With r2SCAN, we obtain for YSc(AsO4)2 (I-4m2) a maximum longitudinal piezoelectric coefficient e_33* of 0.21 C/m², a maximum longitudinal piezoelectric strain coefficient of 1.4 pC/N, a max. piezo charge constant d (shear mode) of 3.7 pC/N, an abs(d_h) of 0.0 pC/N, a maximum longitudinal piezoelectric voltage coefficient of 13.3 mV m/N and a maximum k_t² of 0.2 %.